compound; symmetry; case; method; result
rhombohedral MnO3Zr; R3c; indium atom occupying a manganese lattice site, 1 in 8; GGA-PBE; "cell length a 5.454 Å; c-axis lattice parameter 14.59 Å; mean dopant-site bond length (CN = 6) 2.407 Å; relative change in volume per atom 1.810 %"
monoclinic Cd3SSe2; Cm; bromine atom occupying a selenium lattice site (site 2 of 4), 25% Br; r²SCAN; "cell length a 15.97 Å; length of lattice vector b 4.356 Å; c-axis lattice parameter 10.35 Å; mean dopant-site bond length (CN = 4) 2.877 Å; relative change in volume per atom 4.886 %"
rhombohedral AsSbSe2Te; R3m; -; PBE+D3(BJ); "cell length a 3.987 Å; c-axis lattice parameter 27.98 Å; volumetric mass density 6.235 g/cc; ⟨d_NN⟩ 2.779 Å; average spacing between adjacent layers 9.327 Å"
Sb4Se3Te3; P1; -; PBE+D3(BJ); "cell length a 4.148 Å; length of lattice vector b 7.163 Å; c-axis lattice parameter 10.08 Å; volumetric mass density 6.320 g/cc; ⟨d_NN⟩ 2.879 Å; average distance between Se and its 3 nearest neighbours 2.820 Å"
trigonal CrS2Se2W; P3m1; nitrogen atom occupying a sulfur lattice site (next to 3 Cr), 1 in 8; rev-vdW-DF2; "cell length a 3.166 Å; c-axis lattice parameter 12.53 Å; mean dopant-site bond length (CN = 3) 1.877 Å; relative change in volume per atom -1.300 %"
trigonal CoRu; P-3m1; -; GGA-PBE; "cell length a 2.656 Å; c-axis lattice parameter 8.182 Å; volumetric mass density 10.63 g/cc; ⟨d_NN⟩ 2.514 Å; minimum interatomic distance 2.454 Å"
CTi; -; (001) surface slab, about 13 Å thick; GGA-PBEsol; "cell length a 3.039 Å; ⟨d_NN⟩ 2.108 Å; thickness between the outermost atoms 10.80 Å"
monoclinic O6Pb2TiZr; Pm; -; r²SCAN; "cell length a 4.030 Å; length of lattice vector b 7.976 Å; c-axis lattice parameter 4.299 Å"
monoclinic Al5As5Ga2Sb2; Cm; zinc atom occupying an aluminum lattice site (site 1 of 5), 1 in 15; GGA-PBEsol; "cell length a 7.069 Å; length of lattice vector b 4.081 Å; c-axis lattice parameter 23.69 Å; mean dopant-site bond length (CN = 4) 2.496 Å; relative change in volume per atom -0.400 %"
trigonal AsGaIn2Sb2; P3m1; tin atom occupying an antimony lattice site (next to 1 Ga and 3 In), 1 in 8; r²SCAN; "cell length a 4.412 Å; c-axis lattice parameter 10.98 Å; mean dopant-site bond length (CN = 4) 2.730 Å; relative change in volume per atom -0.255 %"
trigonal MoSTe; P-3m1; under +3% of biaxial strain in the (0001) plane (on the ordered crystal's own axes); rev-vdW-DF2; "cell length a 3.418 Å; c-axis lattice parameter 13.13 Å"
trigonal Cd2MgSeTe2; P3m1; -; r²SCAN; "cell length a 4.498 Å; c-axis lattice parameter 11.04 Å; volumetric mass density 5.006 g/cc; ⟨d_NN⟩ 2.736 Å; minimum interatomic distance 2.670 Å"
orthorhombic O4TiV; Pmn21; -; GGA-PBE; "cell length a 2.903 Å; length of lattice vector b 9.272 Å; c-axis lattice parameter 4.625 Å; volumetric mass density 4.343 g/cc; ⟨d_NN⟩ 1.905 Å; minimum interatomic distance 1.872 Å"
hexagonal NTa; P-6m2; hafnium atom occupying a tantalum lattice site, under -2.4% of biaxial strain in the (0001) plane, 25% Hf; GGA-PBEsol; "cell length a 2.854 Å; c-axis lattice parameter 2.912 Å; mean dopant-site bond length (CN = 6) 2.215 Å; relative change in volume per atom 0.466 %"
tetragonal CSi5; I-4m2; -; GGA-PBEsol; "cell length a 3.569 Å; c-axis lattice parameter 15.41 Å; volumetric mass density 2.579 g/cc; ⟨d_NN⟩ 2.161 Å; average distance between C and its 4 nearest neighbours 2.037 Å"
tetragonal Al2IrRhRu2Ti2; I4mm; cobalt atom occupying an iridium lattice site, 1 in 4; r²SCAN; "cell length a 4.305 Å; c-axis lattice parameter 11.95 Å; mean dopant-site bond length (CN = 14) 2.778 Å; relative change in volume per atom -0.804 %"
HfTiN2; P-6m2; -; GGA-PBEsol; "cell length a 3.030 Å; c-axis lattice parameter 5.229 Å"
monoclinic NbS4W; C2/m; -; PBE+D3(BJ); "cell length a 24.51 Å; length of lattice vector b 3.231 Å; c-axis lattice parameter 5.603 Å; volumetric mass density 6.224 g/cc; ⟨d_NN⟩ 2.417 Å; ∠(a, c) of the conventional cell 103.2 deg"
trigonal CHf3N2; P-3m1; -; GGA-PBE; "cell length a 3.241 Å; c-axis lattice parameter 7.903 Å"
trigonal Hg3SeTe5Zn3; P3m1; -; GGA-PBEsol; "cell length a 4.378 Å; c-axis lattice parameter 21.76 Å"
trigonal Cl6CoCs2Ni; P-3m1; -; GGA-PBE; "cell length a 7.398 Å; c-axis lattice parameter 5.957 Å"
As2MgSi; -; (11-20) surface slab, about 10 Å thick (on the ordered crystal's own axes); GGA-PBEsol; "cell length a 6.835 Å; length of lattice vector b 6.963 Å; ⟨d_NN⟩ 2.364 Å; thickness between the outermost atoms 9.137 Å"
trigonal SSeW; P3m1; arsenic atom occupying a selenium lattice site (site 2 of 4), 25% As; r2SCAN+D3(BJ); "cell length a 3.227 Å; c-axis lattice parameter 25.35 Å; mean dopant-site bond length (CN = 3) 2.545 Å; relative change in volume per atom -0.881 %"
CuAu-ordered AlAs2In; -; -; GGA-PBEsol; "cell length a 4.153 Å; c-axis lattice parameter 5.878 Å"